{"compound": "1L MoS2, chlorine-for-sulfur substitution, 11.5 atoms/nm²", "system": "1.40 nm² surface cell", "method": "r2SCAN+rVV10", "remark": "from a provisional projection", "initial-state average ICOHP of the back bonds to S left unbroken, for surface Mo that gains 3 added Cl neighbours [eV]": -3.46, "post-modification mean ICOHP of surviving back bonds to S at surface Mo bonded to 3 added Cl [eV]": -3.51}
{"compound": "gaseous TiPhCl3⁻", "system": "doublet, anion of: trichloro(phenyl)titanium", "method": "ωB97X-D3(BJ)", "E_ZPE [eV]": 2.546}
{"compound": "scission of surface-bound CoH(PF3)4 into surface-bound CoH(PF3)3 and PF3 on the Co/Si termination of CoSi(100)", "method": "harmonic transition-state theory on RPBE//rev-vdW-DF2", "remark": "only an estimate, as no saddle converged; the reactant is unbound in this method, so this means little", "log10(k_f/s⁻¹) at 200 °C": 0.5, "log10(k_f/s⁻¹) at 300 °C": 2.4, "log10(k_f/s⁻¹) at 400 °C": 3.7}
{"compound": "gas-phase silylation Si(CH3)3(N(CH3)2) + Si2H6 → CH3Si(CH3)2SiH3 + SiH3N(CH3)2", "method": "ωB97X-D3(BJ)", "Si-Si distance (new bond in the first product) [Å]": 2.33, "Si-Si Mayer bond order (new bond in the first product)": 0.93, "Si Hirshfeld charge (reaction site, first product) [e]": 0.29, "newly formed Si–N bond distance in product 2 [Å]": 1.72, "Mayer bond order (MBO) of the newly formed Si–N bond in the second product": 1.11, "Hirshfeld charge at the Si center of the second product [e]": 0.34}
{"compound": "4H-silicon carbide", "space_group": "P63mc, hexagonal", "system": "Cr_C defect, site 2a, first coordination shell 4 × Si, average site–Si distance 1.89 Å", "method": "r2SCAN", "Cr site-projected magnetic moment inside the PAW augmentation sphere, defect charge 0 [μ_B]": 1.45, "Cr site-projected magnetic moment inside the PAW augmentation sphere, defect charge -1 [μ_B]": 0.78}
{"compound": "lanthanum on hafnium's site in a stack of monoclinic HfO2(010) sandwiched between TiN(001) electrodes", "system": "monoclinic HfO2 region, 10.6 Å away from the last atomic plane of the electrode at interface 1, bonded to 7×O, 9.4×10¹³ cm⁻²", "method": "HSE06", "remark": "one site in one model", "defect charge state with E_F aligned to the electrode Fermi level [e]": -1, "Bader electron transfer from the defect to the electrode": -0.46, "shortest bond length of the La atom, to O [Å]": 2.21, "lanthanum Bader charge [e]": 2.18}
{"compound": "the gas-phase dissociative ionization e⁻ + AlCl3(NMe3) → AlCl2(NMe3) + Cl⁺ + 2 e⁻", "method": "ωB97M-V//ωB97X-D3(BJ)", "remark": "not checked against measurements", "thermochemical onset at 0 K [eV]": 18.52}
{"compound": "gaseous GeH2(NH3)⁻", "system": "doublet, in loosely held pieces, anion of: amminedihydridogermanium", "method": "ωB97X-D3(BJ)", "closest Ge-H distance [Å]": 1.617, "Ge-N internuclear distance [Å]": 3.818}
{"compound": "an isolated pair of neutral Na and Y atoms", "system": "lowest electronic state found, relative to the separate atoms", "method": "scalar-relativistic ωB97M-V", "remark": "not checked against measurements", "two-body interaction energy at 1.1 Å separation [eV]": 58.01, "two-body interaction energy at 1.2 Å separation [eV]": 40.77, "two-body interaction energy at 1.3 Å separation [eV]": 28.74, "two-body interaction energy at 1.4 Å separation [eV]": 20.41, "two-body interaction energy at 1.5 Å separation [eV]": 14.37, "two-body interaction energy at 1.6 Å separation [eV]": 10.10}
{"compound": "amorphous InGaZnO4 (a-InGaZnO4)", "system": "In atom (with a share of the trapped electrons; neighbours O at 2.09, 2.13 and 2.17 Å; nearest metal Ga at 2.73 Å; 1.41 Å from the defect) at an O vacancy (charge 0; the missing O was bonded to 2 In and 1 Ga; nearest metals In at 1.4 Å, Ga at 1.7 Å, In at 2.2 Å, Ga at 3.7 Å and Ga at 3.7 Å)", "method": "LAK ΔSCF on r2SCAN geometries", "remark": "not checked against measurements; a learned potential made the glass", "XPS chemical shift ΔE_b of the In 3d level relative to its mean in the defect-free film [eV]": -0.22}
{"compound": "gas-phase dissociation GaMe(OH)⁺ → GaMe + OH⁺", "method": "ωB97M-V//ωB97X-D3(BJ)", "remark": "not checked against measurements", "reaction energy for dissociation at 0 K [eV]": 9.12}
{"compound": "gaseous RuCl3Br", "system": "name: bromotrichlororuthenium", "method": "ωB97M-V//ωB97X-D3(BJ)", "remark": "a ground state's spin is unsure", "energy of the optimised cation relative to the vertically ionised molecule [eV]": -0.07, "change in anion energy upon geometry optimization from the neutral structure [eV]": -1.11}
{"compound": "Cl-terminated Si(100)-(2×1), one Cl per surface dimer atom", "system": "reaction Cl* + SiH3Cl → H* + SiH2Cl2, 1.18 nm² supercell", "method": "ωB97M-V//r2SCAN+rVV10", "remark": "r2SCAN+rVV10 missed its lab check on barriers", "activation barrier relative to the adsorbed state [eV]": 1.54, "energy of the transition state with respect to the separated reactants [eV]": 1.31}
{"compound": "β-silicon nitride", "system": "Au_Si defect, orientationally averaged, 1×10²⁰ cm⁻³ defects in the -3 charge state, Au displaced from the lattice site on relaxation, without phonon–carrier scattering", "method": "PBEsol (partly with r2SCAN force constants) + T-matrix and Boltzmann transport", "remark": "the same calculation in r2SCAN missed its lab check on dopants that give free carriers; the defect's scattering is probably a little low; this method makes the pure crystal's conductivity far too high", "k_L (T = 300 K, boundary scattering length 20 nm) [W/mK]": 13.0, "k_L (T = 300 K, boundary scattering length 100 nm) [W/mK]": 19.5, "k_L (T = 300 K, boundary scattering length 1000 nm) [W/mK]": 24.7}
{"compound": "anatase TiO2 with 1 Al for Ti and 1 P for Ti in 16 formula units", "system": "lowest arrangement found, stress-free, space group P1", "method": "DD-PBE0 on r2SCAN+rVV10 geometries", "remark": "not checked against measurements", "calculated E_gap [eV]": 3.60}
{"compound": "polar orthorhombic (Pca21) ZrO2 with Bi on 18.8% of the cation sites and compensating vacancies on 4.69% of the O sites", "system": "stress-free, one quasi-random Zr26Bi6O61 cell, single domain, axis 1 the long one and 3 along the polarization as counted from fluorite", "method": "r2SCAN+rVV10", "remark": "a more distorted form of the stress-free polar phase is lower", "clamped-ion piezoelectric coefficient e33 [C/m²]": 0.62, "internal-strain part of the piezoelectric stress constant e33 [C/m²]": -1.81, "clamped-ion elastic constant C33 [GPa]": 371}
{"compound": "Q³ α-cristobalite SiO2(101) surface (4.9 SiOH nm⁻²)", "system": "band of the symmetric Mo-Cl stretch of Cl bonded to Mo (one mode per cell) at the reacting site before the step O-MoCl4* + H2O → O-MoCl3(OH)* + HCl (earlier: MoCl5 binds at O-H and loses Cl as HCl), cell area 1.6 nm²", "method": "PBEsol", "mean length of the bonds involved in the stretch [Å]": 2.241}
{"compound": "HfF4(100)", "system": "ligand transfer F* + Al(CH3)3 → CH3* + AlF(CH3)2, which hands CH3 to a top Hf atom (originally bonded to 6 F), 1.52 nm² cell", "method": "r2SCAN+rVV10", "remark": "this method missed its lab check on barriers; a higher saddle may lie on the way", "E_a from the adsorbed state [eV]": 0.18, "E_TS − E_separated reactants [eV]": -1.33, "E_TS − E_products(ads) [eV]": 0.45, "overall barrier including desorption (largest rise from any state to a later one) [eV]": 1.96}
{"compound": "the aqueous cleavage of the Si-O bond of Si(OH)3-OGa(OH)2(H2O) (a cluster model of a silicate of Ga) by HF", "system": "3 further explicit waters, etchant at 1 mol/L, associative path", "method": "ωB97M-V/SMD//B3LYP-D4", "remark": "this method missed its lab check; includes the metal's uptake of water; the metal may hold too few waters; forms with a further bridge, which can be much lower, were left out", "ΔG_RC relative to isolated reactants (T = 25 °C) [kJ mol⁻¹]": -7.8, "Gibbs free energy of the first transition state (Si-F bond formation) relative to the separated reactants at 25 °C [kJ mol⁻¹]": 26.2, "relative free energy ΔG of the adduct IM1 at 25 °C (separated reactants taken as zero) [kJ mol⁻¹]": 22.3, "free energy at 25 °C of the second activated complex (2 hydrogen transfers) relative to the sum of the individual reactant free energies [kJ mol⁻¹]": 41.8, "relative free energy at 25 °C of the adduct formed as the second intermediate, with the sum of the isolated reactants set to zero [kJ mol⁻¹]": -0.7, "Gibbs free energy of TS3 (Si-O bond cleavage) relative to the separated reactants at 25 °C [kJ mol⁻¹]": 16.6}
{"compound": "C-type yttrium oxide", "system": "Li_i defect, most stable configuration on the diffusion path", "method": "HSE06", "remark": "not checked against measurements", "lowest of the three principal elastic dipole components, charge +1, Fermi level pinned to the VBM (positive = lattice dilation) [eV]": 2.2, "intermediate principal double-force moment of the defect (elastic dipole, positive = expansive), charge +1, Fermi level at the top of the valence band [eV]": 3.0, "largest principal elastic dipole component, q = +1, Fermi level referenced to and set at the VBM (positive sign for lattice dilation) [eV]": 5.1}
{"compound": "SiHF3_ad → SiF3_ad + H_ad on IrSi (011) (Si-terminated, axes b < a < c)", "method": "harmonic transition-state theory on RPBE//rev-vdW-DF2", "remark": "the reactant is unbound in this method, so this means little", "log10(k_f/s⁻¹) at 200 °C": 8.8, "log10(k_f/s⁻¹) at 300 °C": 9.3, "log10(k_f/s⁻¹) at 400 °C": 9.6}
{"compound": "the reaction Mo(NH3)F* → MoF* + NH3* on Mo/N-terminated β-Mo2N(001)", "method": "RPBE//rev-vdW-DF2", "remark": "this method puts whole depositions too far uphill; the program warned about an electronic state", "Δ_rE for separately adsorbed species [eV]": -0.42}
{"compound": "gas-phase ion-pair formation e⁻ + nPrSH → CH3CH2CHSH⁺ + H⁻ + e⁻", "system": "parent molecule: 1-propanethiol", "method": "ωB97M-V//ωB97X-D3(BJ)", "remark": "not checked against measurements", "thermochemical onset at 0 K [eV]": 9.89}
{"compound": "amorphous InGaO_x (In/Ga = 1/1)", "system": "Ga atom (bonded to 5 O at 1.85 to 2.35 Å), no defects, quench #2", "method": "LAK on r2SCAN geometries", "remark": "such values missed their lab check; a learned potential made the glass", "⁷¹Ga quadrupolar coupling constant C_Q [MHz]": -23.5}
{"compound": "gaseous CoOCp(CO)", "method": "PW6B95-D3(BJ)//ωB97X-D3(BJ)", "remark": "the singlet is spin-contaminated, so the true gap may be twice this; a species has a lower, rearranged form", "ΔE(triplet → singlet) [kJ mol⁻¹]": 25.4}
{"compound": "otherwise clean Si(001)-(2×1) with a Ge top layer", "system": "reaction GeH2* → GeH* + H* (decomposition of an adsorbed fragment; the group's H moves to a surface Ge atom that is two bonds from its site) bridging the two atoms of one dimer (Ge and Ge), 2.36 nm² surface cell", "method": "transition-state theory on r2SCAN+rVV10", "remark": "this method missed its lab check on barriers; a lower path may exist; a state with two lone dangling bonds may have a lower, spin-polarized form", "log10 k (k in s⁻¹) at 400 °C": 5.7, "log10 k (k in s⁻¹) at 600 °C": 7.4, "log10 k (k in s⁻¹) at 800 °C": 8.5, "log10 k (k in s⁻¹) at 1000 °C": 9.2}
{"compound": "cassiterite (tin dioxide)", "system": "F_O–V_Sn center, charge -3, atom: O with 2 Sn at 1.92 to 1.95 Å, 2.2 Å from the defect", "method": "HSE06 ΔSCF on r2SCAN geometries", "remark": "such values missed their lab check", "ΔBE(O 1s) vs. defect-free bulk [eV]": -2.67}
{"compound": "Ge(100)-(2×1), with one H on each dimer atom", "system": "etch step (*Ge)2(*GeH)GeH + NH3(g) → (*Ge)2GeH(NH2) + *GeH2 (NH3 breaking the Ge-Ge dimer bond), 1.28 nm² cell", "method": "RPBE//r2SCAN+rVV10", "remark": "not checked against measurements", "reactant adsorption energy (negative if bound) [eV]": 0.08, "E(product) − E(separated reactants) [eV]": 0.79, "reaction energy from separated reactants to product at the most favorable site found [eV]": 0.70}
{"compound": "an O vacancy near the interface of nitrided SiO2 on the polar faces of 4H-SiC", "system": "4.3 Å into the amorphous SiO2 from interface 2, the C face, (000-1), of 4H-SiC against nitrided SiO2, at a site bonded to 2 Si", "method": "HSE06", "remark": "one site in one model", "total spin magnetic moment (q = +2) [μ_B]": 0.00, "minimum silicon–silicon separation across the vacancy in the +2 charge state [Å]": 5.37}
{"compound": "O vacancy near the interface between amorphous HfO2 and monolayer MoS2, HfO2 on top", "system": "3.1 Å into the amorphous HfO2 from interface 1, total charge +1, reaction: H in the O vacancy → the vacancy + H on a nearby anion", "method": "HSE06+D3(BJ)", "remark": "one path at one site in one model; the products have a lower arrangement; not checked against measurements", "E_TS − E_FS [eV]": 0.47, "reaction energy [eV]": 1.96}
{"compound": "amorphous In-Ga-Zn oxide (In:Ga:Zn = 5:1:6)", "system": "O atom (bonded to 1 In and 2 Zn; 3.68 Å from the defect) at interstitial H (charge +1; as a hydroxyl; nearest metals Zn at 2.5 Å, In at 2.6 Å, In at 2.7 Å, In at 3.1 Å and Ga at 3.2 Å)", "method": "r2SCAN", "remark": "such values missed their lab check; a learned potential made the glass", "¹⁷O quadrupole coupling C_Q (eQV_zz/h) [MHz]": 4.74, "asymmetry parameter η of the electric field gradient tensor": 0.12}
{"compound": "ZnTe (zinc telluride)", "space_group": "F-43m, cubic", "system": "Te-site Sb at the (111) ISF, charge state -1", "method": "r2SCAN", "remark": "not checked against measurements", "dopant segregation energy at the site closest to the fault plane, taken from the side of the polar fault with the lower dopant energy, negative values meaning segregation is favored [eV]": 0.026, "minimum segregation energy over sites near the planar fault, for the side of the polar fault on which the defect has the lower energy, negative if bound to the fault [eV]": 0.011}